Calculated properties

bixbyite In2O3 (Ia-3), Ir on In's site, charge +1, spin 1/2, on the In site with 6 O at a mean 2.18 Å, about Ci symmetry, nucleus: In with 6 O at 2.11 to 2.29 Å, 3.35 Å from the atom with the most spin, mean of 2 alike by r²SCAN on HSE06 geometries (remark: the isotropic part lacks core polarization) -> isotropic hyperfine coupling constant a<sub>iso</sub> for ¹¹⁵In 177 MHz, ¹¹⁵In anisotropic HF coupling A<sub>aniso</sub> (A∥ = A<sub>iso</sub> + 2A_aniso) 7.43 MHz